Within PBEsol on HSE06 geometries, Al on Zr's site next to interstitial H in monoclinic ZrO2 in P21/c (charge -1, spin 1/2, about C1 symmetry, nucleus: Zr with 7 O at 2.05 to 2.30 Å, 5.79 Å from the atom with the most spin) (remark: hardly checked against measurements for such a metal; this charge is never the stable one; much of the isotropic part may be the PAW potential's error; the isotropic part is numerically unsure by about 3 MHz; the orbital term is left out, and may be large; the isotropic part lacks core polarization) is found to have an isotropic ⁹¹Zr hyperfine coupling a of -6.79 MHz.
The complex formed by scandium replacing hafnium and tantalum replacing hafnium in HZO (HfZrO4) in Pc (polar orthorhombic phase, Hf and Zr in alternate (001) planes, charge +1, spin 1/2, about C1 symmetry, nucleus: Zr with 7 O at 2.02 to 2.27 Å, 2.27 Å from the atom with the most spin) was studied in PBEsol on HSE06 geometries (remark: the isotropic part is numerically unsure by about 3 MHz; the isotropic part lacks core polarization), where its isotropic ⁹¹Zr hyperfine coupling a equals 4.82 MHz.